Simulation summary

Q: What does LDA give for a bilayer of PtSSe (S-Pt-Se from the bottom) on PtSe2 in AbC CaB stacking (sites lettered from the bottom, anions in capitals, strained to a common lattice) (remark: not checked against measurements)?
A: The stacking energy relative to AbC AbC is 205.19 meV per unit cell, the perpendicular distance between facing atomic planes of neighbouring layers is 3.562 Å and the electrostatic potential difference (vacuum above minus vacuum below) is 549.7 mV.

Q: What does rev-vdW-DF2 give for a bilayer of HfSSe (S-Hf-Se from the bottom) in AbC CaB stacking (sites lettered from the bottom, anions in capitals) (remark: not checked against measurements; sensitive to the choice of valence shells)?
A: The stacking energy relative to AbC AbC is 79.13 meV per unit cell and the perpendicular distance between facing atomic planes of neighbouring layers is 3.571 Å.

Task: estimate the LDA result for the ZrSSe-on-SnS₂ bilayer with the ZrSSe layer ordered Se-Zr-S upward, in the intermediate stacking midway between AbC AbC and AbC BcA (stacking listed bottom to top, anions in uppercase, layers strained to a common in-plane lattice constant) (remark: not checked against measurements).
Answer: stacking energy relative to AbC AbC 34.15 meV per unit cell, perpendicular distance between facing atomic planes of neighbouring layers 2.943 Å and electrostatic potential difference (vacuum above minus vacuum below) 73.3 mV

Q: What does optB86b-vdW give for a parallel bilayer of GeI2 midway between AbC AbC and AbC BcA stacking (bottom-up stacking notation, uppercase anions) (remark: not checked against measurements; sensitive to the choice of valence shells)?
A: The stacking energy relative to AbC AbC is 18.84 meV per unit cell and the perpendicular distance between facing atomic planes of neighbouring layers is 3.512 Å.

Q: What does LDA give for a parallel bilayer of CdI2-type ZnBr2 in AbC CaB stacking (bottom-up stacking notation, uppercase anions) (remark: not checked against measurements)?
A: The stacking energy relative to AbC AbC is 42.94 meV per unit cell and the perpendicular distance between facing atomic planes of neighbouring layers is 3.751 Å.

Task: estimate the r2SCAN+rVV10 result for the PtSSe-over-ZrS₂ heterostructure (S-Pt-Se upward) with a top-layer displacement of 1/6 along the long cell diagonal relative to AbC CaB stacking (strain-matched to a common lattice, stacking letters run upward with anion sites capitalized, AbC AbC falls at 1/3) (remark: not checked against measurements).
Answer: stacking energy relative to AbC AbC 62.72 meV per unit cell, perpendicular distance between facing atomic planes of neighbouring layers 3.317 Å and electrostatic potential difference (vacuum above minus vacuum below) 774.1 mV

Q: What does HSE06-D3(BJ) on r2SCAN+rVV10 geometries give for a parallel MgCl₂/SnS₂ bilayer (MgCl₂ on top) halfway between AbC AbC and AbC BcA stacking (stacking listed bottom to top, anions in uppercase, layers strained to a common in-plane lattice constant) (remark: not checked against measurements; sensitive to the layer spacing, which this method didn't relax)?
A: The stacking energy relative to AbC AbC is 15.09 meV per unit cell.

Task: estimate the r2SCAN+rVV10 result for a parallel bilayer of CdI2-type ZnCl2 on PtS2 in AbC BcA stacking (sites lettered from the bottom, anions in capitals, strained to a common lattice) (remark: not checked against measurements).
Answer: stacking energy relative to AbC AbC -2.38 meV per unit cell, perpendicular distance between facing atomic planes of neighbouring layers 3.107 Å, electrostatic potential difference (vacuum above minus vacuum below) 126.3 mV, layer-breathing mode (LBM) frequency for rigid layers 33.1 1/cm and electron transfer from the bottom layer to the top layer -3.37 ×10¹² cm⁻²